Computed values

With optB88-vdW, we obtain for MnGeSb2O8 (Cmmm) (remark: not the ground state; doubtful: it includes the strain energy of another functional's geometry) an enthalpy of formation of -1.52 eV per atom.
Calculations on Sn2S3Se (C2/m) with r2SCAN+rVV10 (remark: doubtful: it includes the strain energy of another functional's geometry) yield an enthalpy of formation of -0.55 eV per atom.
With r2SCAN+rVV10, we obtain for ZrPt3SSe7 (Cm) an enthalpy of formation of -0.70 eV per atom.
Calculations on IrPtNi2Al4 (R-3m) with DFT (LDA) yield an enthalpy of formation of -0.86 eV per atom.
Calculations on Co2TaN3 (C2/m) with SevenNet-0 (machine-learned potential) yield an enthalpy of formation of -0.16 eV per atom.
Calculations on Mg3CdPbSeTe4 (Cm) with GAM yield an enthalpy of formation of -0.43 eV per atom.
With DFT-HSE06, we obtain for Pd2CdAuZn (Cmcm) an enthalpy of formation of -0.53 eV per atom.
With PET-MAD-S 1.6 (machine-learned potential), we obtain for Zr4PtIn2Ga (I4/mmm) an enthalpy of formation of -0.56 eV per atom.
With vdW-DF-cx, we obtain for Ba2CoAuN (P4/mmm) (remark: doubtful: it includes the strain energy of another functional's geometry) an enthalpy of formation of -0.65 eV per atom.
With PET-OMat-S (machine-learned potential), we obtain for Ca2Pd2Al (Fdd2) an enthalpy of formation of -0.76 eV per atom.
Calculations on Ti8AgPdZn2 (I4/mmm) with PET-OMAD-S (machine-learned potential) yield an enthalpy of formation of -0.21 eV per atom.
With r2SCAN+SOC, we obtain for Au2Ag6P (Immm) (remark: doubtful: it includes the strain energy of another functional's geometry) an enthalpy of formation of 0.05 eV per atom.